DFT results

Task: estimate the PBEsol result for (Zn, Si)-codoped w-AlN with Zn on 16.7% and Si on 16.7% of cation sites ((0001) film at +1% biaxial strain, one quasi-random Al32Zn8Si8N48 cell) (remark: the same calculation in r2SCAN+rVV10 missed its lab check).
Answer: square of the thickness-mode electromechanical coupling factor kt 6.2 %